DFT results

crystal & space group & theory & remark & net magnetic moment μ [μB per atom] \\
\hline
rhombohedral FrLaO₂ & R3m & HSE06 & - & 0.00 \\
rhombohedral Pb₂O₃ (dilead trioxide) & R-3 & r2SCAN & - & 0.00 \\
tetragonal LiNa₂S₄V & I-42m & r2SCAN & - & 0.00 \\
trigonal LiRhRu₂ & P3m1 & r2SCAN & the magnetic order is undecided & 0.04 \\
tetragonal Br₆Cs₄Mg & I4/mcm & r2SCAN & - & 0.00 \\
orthorhombic AlLu₂Ni₂ & Immm & r2SCAN & - & 0.00 \\
rhombohedral GaNaOSe & R3m & r2SCAN & - & 0.00 \\
hexagonal PPtTh & P-6m2 & PBEsol & - & 0.00 \\
tetragonal CsMoO₄Tl & I-4 & r2SCAN & - & 0.00 \\
orthorhombic AlPtSr & Pnma & r2SCAN & - & 0.00 \\
rhombohedral Be₂Ni₃Si₂ & R-3m & PBEsol & - & 0.00 \\
cubic BiBr₆Cs₂Li & Fm-3m & r2SCAN+rVV10 & - & 0.00 \\
KAuSe & Pmma & r2SCAN+rVV10 & - & 0.00 \\
monoclinic FeLa₂O₆V & P2₁/c & r2SCAN+U & - & 0.30 \\
tetragonal CsNbPt & P4/nmm & r2SCAN & - & 0.00 \\
Ce2MgNi2 & P4/mbm & r2SCAN & the magnetic order is undecided & 0.23 \\